Simulation summary

Calculations on spinel CdCr2S4 [Fd-3m] (no spin) with LDA+U (remark: doubtful: it includes the strain energy of another functional's geometry) yield an energy relative to the FM-initialized state of 2298 meV per Cr atom. Calculations on AgCrSe2 [R3m, No. 160] (spin-restricted) with DFT-PBEsol yield an energy relative to the FM-initialized state of 715.9 meV per Cr atom. With DFT-PBE, we obtain for Cr3Te4 [C2/m, No. 12] (spin-restricted) (remark: doubtful: it includes the strain energy of another functional's geometry) an energy relative to the FM-initialized state of 1115 meV per Cr atom. Calculations on LiCrSi2O6 [C2/c, No. 15] (spin-restricted) with DFT-HSE06 (remark: doubtful: it includes the strain energy of another functional's geometry) yield an energy relative to the FM-initialized state of 3548 meV per Cr atom.